With PBE, we obtain for hcp Au (P63/mmc) (+1.6% biaxial strain in the (11-20) plane) a lowest optical phonon at the zone centre (negative if imaginary) of 30.98 cm⁻¹. With MACE-MPA-0+D3(BJ) (machine-learned potential), we obtain for In3GaAs2P2 (P-4m2) a lowest optical phonon at the zone centre (negative if imaginary) of 48.19 cm⁻¹. Calculations on Sc3InAl2N6 (P4mm) (+0.8% biaxial strain in the (001) plane) with PBE yield a lowest optical phonon at the zone centre (negative if imaginary) of -140.6 cm⁻¹. With MACE-MPA-0 (machine-learned potential), we obtain for Mn2FeNi (P4/mmm) a lowest optical phonon at the zone centre (negative if imaginary) of 104.5 cm⁻¹. With r2SCAN, we obtain for AgIn (P-6m2) ([11-20] axis strained by +2.25%, remaining dimensions unchanged) a lowest optical phonon at the zone centre (negative if imaginary) of 65.67 cm⁻¹. Calculations on MgCdZnO3 (P3m1) with MACE-MPA-0+D3(BJ) (machine-learned potential) yield a lowest optical phonon at the zone centre (negative if imaginary) of 50.02 cm⁻¹. With SevenNet-l3i5 (machine-learned potential), we obtain for Ge7Sn (P3m1) (under biaxial strain of +3% in the (0001) plane, other dimensions fixed) a lowest optical phonon at the zone centre (negative if imaginary) of 40.94 cm⁻¹. Calculations on 3C-silicon carbide (-3% uniaxial strain parallel to [110]) with Vashishta (force field) yield a lowest optical phonon at the zone centre (negative if imaginary) of 900.6 cm⁻¹. With MACE-MPA-0 (machine-learned potential), we obtain for CdZnSn2O6 (R3) a lowest optical phonon at the zone centre (negative if imaginary) of 101.0 cm⁻¹. With MACE-MPA-0 (machine-learned potential), we obtain for Pd3Au3In2 (R-3m) a lowest optical phonon at the zone centre (negative if imaginary) of 42.88 cm⁻¹. Calculations on Sn6O (P-31m) with GFN1-xTB (tight binding) yield a lowest optical phonon at the zone centre (negative if imaginary) of -79.46 cm⁻¹. With GFN1-xTB (tight binding), we obtain for WMoSe4 (Pmmn) a lowest optical phonon at the zone centre (negative if imaginary) of 20.86 cm⁻¹.